First-principles data

gas-phase oxidative addition TaHCp2 + HI → TaH2Cp2I by ωB97X-D3(BJ) -> Hirshfeld charge on the Ta in the first reactant 0.24 e, I-H distance (reacting bond in the second reactant) 1.61 Å, I-H Mayer bond order (reacting bond in the second reactant) 0.99, Hirshfeld charge on the I in the second reactant -0.06 e